DFT results

formula; symmetry; system; theory; remark; result
TiVP2Te6; C2; Se on the P site, 25% Se doping; optB86b-vdW; -; "density of states within about 0.4 eV of the Fermi energy 0.629 states/eV per atom; spin polarization P close to the Fermi level 25.77 %; net spin magnetisation per cell 3.711 Bohr magnetons; largest atomic spin magnetic moment 1.905 Bohr magnetons"
CuTlSe2; I-42d; (110)-oriented surface, thickness t = 8.3 Å; DFT (LDA); doubtful: it includes the strain energy of another functional's geometry; specific surface energy 0.51 J/m2
Sr2ZrTiO6; I4/m; (100) surface, 5.6 Å film; DFT-PBEsol; -; E_vac − E_CBM 1.79 eV
β-NiS; -; Cu on the Ni site, 16.7% Cu doping; DFT-PBE; -; density of states within about 0.4 eV of the Fermi energy 0.582 states/eV per atom